Calculated properties

Task: estimate the SevenNet-0+D3(BJ) (machine-learned potential) result for As2OS2 in P1.
Answer: GH 10.65 GPa, E_VRH 27.22 GPa and Poisson's ratio (Voigt–Reuss–Hill average) 0.278

Q: What does PET-OMat-S+D3(BJ) (machine-learned potential) give for In₄Al₄PNAs₆ in I4̄2m, #121?
A: The GH is 32.74 GPa, the E_VRH is 84.88 GPa, the max. Γ phonon freq. (computed cell) is 463.2 1/cm, the In₂Al₂PAs₃–In₂Al₂NAs₃ mixing energy (P4̄m2 endmembers as reference) is -6.684 meV atom⁻¹, the Poisson's ratio (Voigt–Reuss–Hill average) is 0.296 and the Vickers hardness HV from an empirical formula is 4.943 GPa.